First-principles data

MgZn3S4 (Pm) by MACE-MPA-0 (machine-learned potential) => formation enthalpy -0.96 eV atom⁻¹
tetragonal Co₄NiSi₁₀ (I4/m) by DFT-PBEsol => formation enthalpy -0.58 eV atom⁻¹